Calculated properties

## TaS2, sheet, +2.4% biaxial strain in its plane
PBEsol results
DOS within ~0.2 eV of EF: 0.769 states/eV per atom
strain energy Es: 17.60 meV per atom
average in-plane stress (tensile positive): 3.611 N/m